First-principles data

Formula  Symmetry  System  Theory  Remark  ΔE_sub [eV]
ScSbSe₃  -  Sb-site Cd in a sheet, 1 of 4 replaced  SOGGA  -  0.24
MgPb4S5  C2/m  Sb substituting for Pb (site 1 of 2), 1 in 12  PET-OMAD-S (machine-learned potential)  -  0.92
CuCo₂Te₄  I4₁/amd  Te-site Br, 1 of 16 replaced  PBEsol  -  0.26
GdSeO3Cl  Pnma  F substituting for O (2-fold site), 1 in 12  PBEsol  -  -0.07
Mg5PdIn  P4/mmm  Cd substituting for In, 1 in 4  PET-OMat-S (machine-learned potential)  -  0.09
IrO₂ (iridium oxide)  Pa-3  O-site N, 1 of 16 replaced  PBEsol  -  1.65
Rb₂SrSn₂Se₄  C2/m  Se-site P (7-fold site), 1 of 12 replaced  MACE-MPA-0+D3(BJ) (machine-learned potential)  -  1.94
Nb₅Si₃ (pentaniobium trisilicide)  Fmmm  Nb-site Ta (11-fold site), 1 of 20 replaced  optB88-vdW  doubtful: it includes the strain energy of another functional's geometry  0.11
CaCdPH  P6₃mc  Ca-site Lu, 1 of 8 replaced  r2SCAN  doubtful  1.04
W₃Mo₅  P4mm  Mo-site Fe (site 2 of 4), 1 of 20 replaced  r2SCAN+rVV10  -  0.74
HfZr₃Pd₂  P4mm  Pd-site Pt (next to 8 Zr), 1 of 8 replaced  PBEsol  -  -0.74
bcc molybdenum  -  Cd on a lattice site, 1 of 32 replaced  N12  doubtful  1.49
Mg2SiO4  P-3m1  Na substituting for Mg (site 1 of 2), 1 in 12  vdW-DF-cx  doubtful: it includes the strain energy of another functional's geometry  4.29
CaSiN2  Pna21  C substituting for N (site 1 of 2), 1 in 16  PBEsol  -  4.28
TiMo2Al8  Cm  Zr substituting for Ti, 1 in 5  PBEsol  -  0.09
Ga8PAs6Sb  Pm  Se substituting for As (site 6 of 6), 1 in 12  r2SCAN+D3(BJ)  doubtful  0.46
SrPd₂Ga₅  Immm  Sr-site La, 1 of 4 replaced  rMS-RPBEl  doubtful: it includes the strain energy of another functional's geometry  -0.86
tetragonal iron disilicide  -  Si-site Al, 1 of 36 replaced  OFR2  doubtful: it includes the strain energy of another functional's geometry  -0.33
Ta₅WC₆  C2/m  C-site Ge (next to 4 Ta and 2 W), 1 of 18 replaced  MACE-MPA-0 (machine-learned potential)  -  2.57
TaNb2C3  C2/m  Si substituting for C (site 1 of 2), 1 in 18  MACE-MPA-0 (machine-learned potential)  -  2.32
Ca₂Ag₅Zn₂  P4/mmm  Zn-site Cd, 1 of 8 replaced  GAM  doubtful: it includes the strain energy of another functional's geometry  0.07
SrMg₂InSn  I4mm  Sr-site La, 1 of 9 replaced  r2SCAN+SOC  doubtful: it includes the strain energy of another functional's geometry  -0.10
NiGaSn  F-43m  Ge substituting for Ga, 1 in 8  MACE-MPA-0 (machine-learned potential)  -  0.34
cubic antiperovskite Ca₃GeO  Pm-3m  Ge-site Te, 1 of 8 replaced  optPBE-vdW  doubtful: the k-mesh, or the interpolation on it, may be too coarse  -0.37